Computed values

According to HSE06 with spin-orbit coupling, PbAg2TeSe2 (Cmc21) has a band gap by HSE06 with spin-orbit coupling of 0.00 eV.
According to r2SCAN, Ti2Ge (P63/mmc) has a density of 5.96 g/cm³, an energy above competing phases of 63 meV/atom, a cohesive energy of 5.02 eV/atom and a states at Fermi level of 0.08 per eV per atom.
According to linear response in r2SCAN, Ga2RhLa5 (Pbam) has an electron-phonon coupling λ in r2SCAN, with any correction for spin-orbit coupling of 1.38.
According to r2SCAN, the (110) surface of Ni8Si (I4/mmm) has a surface energy of 2.4 J/m2.
At the Boltzmann equation in r2SCAN level, SrIn2P2 (P63/mmc) shows a mean lattice thermal conductivity at 300 K by the Boltzmann equation in r2SCAN of 7.07 W/(m K), a lattice thermal conductivity in its worst direction at 300 K by the Boltzmann equation in r2SCAN of 5.32 W/(m K), a ratio of the best direction's lattice thermal conductivity to the worst's at 300 K by the Boltzmann equation in r2SCAN of 1.50, a mean width of the phonons, as a share of their frequency, at 300 K by the Boltzmann equation in r2SCAN of 1.30 % and a share of the lattice thermal conductivity that is tunnelling between modes at 300 K by the Boltzmann equation in r2SCAN of 1.00 %.
At the r2SCAN level, the (110) surface of Fe3Ge (Pm-3m) shows a work function of 4.0 eV.
According to r2SCAN, Zn4Mg2Sr (Immm) has a density of 4.52 g/cm³, an energy above competing phases of 90 meV/atom, a cohesive energy of 1.70 eV/atom and a states at Fermi level of 0.39 per eV per atom.
At the r2SCANh level, InZn3CuS5 (C2221) shows a calculated least direct gap of 2.06 eV, a calculated band gap with spin-orbit coupling of 2.05 eV, a density of 4.39 g/cm³ and an energy above competing phases of 4 meV/atom.
According to r2SCAN+rVV10, hexagonal YGaO3 (P63cm) has a bulk modulus of 178 GPa.
At the HSE06 level, PrGeO (R-3m) (remark: 4f levels left out) shows a calculated band gap of 1.0 eV.
At the r2SCANh level, Ba2CaTeO6 (Fm-3m) shows an electronic permittivity of 3.55, a lowest optical vibration at Γ of 42 cm⁻¹ and a highest vibration at Γ, with the longitudinal shift of 763 cm⁻¹.
At the Boltzmann equation in the hybrid HSE06, with Hg's mass set to 66 level, GaHg2CuS4 (I-4) (temperature: 300, mass of: Hg, mass: 66.0) shows a share of the lattice thermal conductivity that is tunnelling between modes at 300 K by the Boltzmann equation in HSE06, with one element's mass changed of 5.00 %, a share of the heat-carrying phonons' scattering that is by four-phonon collisions at 300 K by the Boltzmann equation in HSE06, with one element's mass changed of 29.0 %, a free path beyond which half of the heat is carried at 300 K by the Boltzmann equation in HSE06, with one element's mass changed of 100.1 nm, a lattice thermal conductivity along a at 300 K by the Boltzmann equation in HSE06, with one element's mass changed of 2.99 W/(m K), a lattice thermal conductivity along b at 300 K by the Boltzmann equation in HSE06, with one element's mass changed of 2.99 W/(m K) and a lattice thermal conductivity along c at 300 K by the Boltzmann equation in HSE06, with one element's mass changed of 2.91 W/(m K).
At the r2SCAN level, Ga3Fe2Mn4 (I4/mmm) shows a bulk modulus of 108 GPa.
At the HSE06 level, ZnSrPF (P4/nmm) shows a calculated band gap of 1.7 eV.
At the r2SCAN level, Hf2CP (P63/mmc) shows a formation energy of -1.2 eV/atom.
According to r2SCAN, Zn2Zr4N (Fd-3m) has a volume of 17 Å³/atom.